Task: estimate the MACE-MPA-0 (machine-learned potential) result for ordered Ba₀.₅Sr₀.₅PtGa in No. 164.
Answer: formation energy -0.80 eV/atom

Q: What does r2SCAN+D3(BJ)-ATM give for CsYBiH (cesium yttrium bismuth hydride) in No. 156?
A: The formation energy is -0.60 eV/atom.

Task: estimate the GGA-PBEsol result for Ba₂SrMn₂O₈ (barium strontium manganese oxide) in No. 166.
Answer: formation energy -2.38 eV/atom

Task: estimate the rev-vdW-DF2 result for Li₂Na₂HfTe₄ (lithium sodium hafnium telluride) in No. 21.
Answer: formation energy -0.68 eV/atom